DFT results

Q: What does ωB97M-V/SMD//B3LYP-D4 with no outer waters give for aqueous [Sc(H3SiO4)(H2O)5]²⁺ (octahedral, singlet, ligand bound by 1 O, protonated at O ×3; ligand, in any protonation state: silicate)?
A: The IAO net charge q(Sc) is 1.48 e, the IAO-derived net charge of bound H$_3$SiO$_4$ is -0.45 e, the mean net charge per inner-sphere water molecule in the intrinsic atomic orbital basis is 0.20 e and the q$_{IAO}$(most positive H) is 0.449 e.